Simulation summary

Calculations on a GaZnRh(010) slab (space group Fdd2, No. 43) with PET-MAD, on a structure that it relaxed and DFT didn't yield a C adsorption energy from a machine-learned potential (structure relaxed with the same potential) of 2.86 eV, an adsorption energy E_ads of CH3 (structure optimized and energy computed with a machine-learning interatomic potential) of 0.57 eV and a ΔE_C* − ΔE_CH3* (ML potential, structure optimized with the same potential) of 2.29 eV.
Calculations on a CoTbC2(100) slab (space group Amm2, No. 38) with PET-MAD, on a structure that it relaxed and DFT didn't yield a C adsorption energy from a machine-learned potential (structure relaxed with the same potential) of 2.05 eV, an adsorption energy E_ads of CH3 (structure optimized and energy computed with a machine-learning interatomic potential) of -0.67 eV and a ΔE_C* − ΔE_CH3* (ML potential, structure optimized with the same potential) of 2.72 eV.
With learned potential, on a structure that it relaxed and DFT didn't, we obtain for the (100) surface of PdAsSe (space group P213) a C adsorption energy from a machine-learned potential (structure relaxed with the same potential) of 4.41 eV, an adsorption energy E_ads of CH3 (structure optimized and energy computed with a machine-learning interatomic potential) of 0.23 eV and a ΔE_C* − ΔE_CH3* (ML potential, structure optimized with the same potential) of 4.18 eV.
Calculations on an AgIrLaGe2(001) slab (space group P4/nmm, No. 129) with learned potential, on a structure that it relaxed and DFT didn't yield a C adsorption energy from a machine-learned potential (structure relaxed with the same potential) of 3.36 eV, an adsorption energy E_ads of CH3 (structure optimized and energy computed with a machine-learning interatomic potential) of 0.84 eV and a ΔE_C* − ΔE_CH3* (ML potential, structure optimized with the same potential) of 2.53 eV.
With learned potential, on a structure that it relaxed and DFT didn't, we obtain for the (001) surface of LaPdBi2 (space group P4/nmm) a C adsorption energy from a machine-learned potential (structure relaxed with the same potential) of 3.89 eV, an adsorption energy E_ads of CH3 (structure optimized and energy computed with a machine-learning interatomic potential) of 0.83 eV and a ΔE_C* − ΔE_CH3* (ML potential, structure optimized with the same potential) of 3.05 eV.
With PET-MAD, on a structure that it relaxed and DFT didn't, we obtain for a SnInPt2(001) slab (space group Pmmn, No. 59) a C adsorption energy from a machine-learned potential (structure relaxed with the same potential) of 4.21 eV, an adsorption energy E_ads of CH3 (structure optimized and energy computed with a machine-learning interatomic potential) of 0.58 eV and a ΔE_C* − ΔE_CH3* (ML potential, structure optimized with the same potential) of 3.63 eV.
With learned potential, on a structure that it relaxed and DFT didn't, we obtain for the (10-10) surface of Pt2SnSb (space group P-6m2) a C adsorption energy from a machine-learned potential (structure relaxed with the same potential) of 4.29 eV, an adsorption energy E_ads of CH3 (structure optimized and energy computed with a machine-learning interatomic potential) of 0.51 eV and a ΔE_C* − ΔE_CH3* (ML potential, structure optimized with the same potential) of 3.77 eV.
Calculations on a Rh2NdGe2(001) slab (space group I4/mmm, No. 139) with learned potential, on a structure that it relaxed and DFT didn't yield a C adsorption energy from a machine-learned potential (structure relaxed with the same potential) of 3.61 eV, an adsorption energy E_ads of CH3 (structure optimized and energy computed with a machine-learning interatomic potential) of 0.59 eV and a ΔE_C* − ΔE_CH3* (ML potential, structure optimized with the same potential) of 3.01 eV.
With learned potential, on a structure that it relaxed and DFT didn't, we obtain for a PdAsTe(100) slab (space group P213, No. 198) a C adsorption energy from a machine-learned potential (structure relaxed with the same potential) of 4.04 eV, an adsorption energy E_ads of CH3 (structure optimized and energy computed with a machine-learning interatomic potential) of 0.33 eV and a ΔE_C* − ΔE_CH3* (ML potential, structure optimized with the same potential) of 3.71 eV.
With PET-MAD, on a structure that it relaxed and DFT didn't, we obtain for a Pt2B(110) slab (space group Pnnm, No. 58) a C adsorption energy from a machine-learned potential (structure relaxed with the same potential) of 3.04 eV, an adsorption energy E_ads of CH3 (structure optimized and energy computed with a machine-learning interatomic potential) of 0.00 eV and a ΔE_C* − ΔE_CH3* (ML potential, structure optimized with the same potential) of 3.04 eV.
Calculations on a Ni2ReP3(10-13) slab (space group P-6m2, No. 187) with learned potential, on a structure that it relaxed and DFT didn't yield a C adsorption energy from a machine-learned potential (structure relaxed with the same potential) of 2.17 eV, an O adsorption energy from a machine-learned potential (structure relaxed with the same potential) of -0.09 eV and a carbon adsorption energy minus oxygen adsorption energy with structures relaxed and evaluated by a machine-learning potential of 2.26 eV.
Calculations on an ordered IrGe0.5Si0.5(001) slab (space group P21/m, No. 11) with learned potential, on a structure that it relaxed and DFT didn't yield a C adsorption energy from a machine-learned potential (structure relaxed with the same potential) of 3.78 eV, an adsorption energy E_ads of CH3 (structure optimized and energy computed with a machine-learning interatomic potential) of 0.20 eV and a ΔE_C* − ΔE_CH3* (ML potential, structure optimized with the same potential) of 3.57 eV.